Calculated properties

Formula	Space group	System	Method	Result	measured
ordered Cd₀.₄Zn₀.₆Te	Cm	neutral V_Te (site 4 of 5), 30-atom simulation cell	N12-SX	calculated widest gap near the Fermi level 1.962 eV; calculated gap between filled and empty levels 1.962 eV	Cd0.4Zn0.6Te (alloy, zinc blende, F-43m): optical gap 1.7 eV (film, direct; thermally evaporated, annealed at 400 C in Ar, UV-VIS-NIR spectroscopy)
Nb₂CoRuAl	C2/c	-	r²SCAN	density 8.078 g/cm³; mean distance to the nearest neighbour 2.429 Å; lattice constant a 8.341 Å; lattice constant b 5.204 Å; lattice constant c 8.130 Å; β of the conventional cell 119.7 °	-
HfZr3Ta2N6	Cm	neutral Zr-on-Ta antisite (site 2 of 2), 36-atom cell, from the pure elements	PBEsol	formation energy -1.3 eV	-
AgAlSe2	P3m1	(11-20) surface, 5.6 Å film	r²SCAN	calculated smallest direct gap 2.035 eV	bulk AgAlSe2 (chalcopyrite, I-42d): band gap 2.55 eV
Nb₃WMo₂ (010)	Cm	slab thickness = 4.8 Å	HSE06	calculated band gap 0.0 eV	-
HfTiNi2	R-3m	-	PBEsol	bulk modulus 149 GPa	-
YLF (lithium yttrium tetrafluoride)	-	(001) facet, slab thickness = 10.7 Å	optB88-vdW	electron affinity 2.0 eV	-
Cu₈P (100)	I4/mmm	slab thickness = 7.6 Å	SCAN+rVV10	density of states within about 0.2 eV of the Fermi level 0.232 states/eV per atom	-